Computed values

LaOCl(001)–Al(001) interface by r2SCAN+rVV10 with HSE06 band edges => electron barrier height 1.80 eV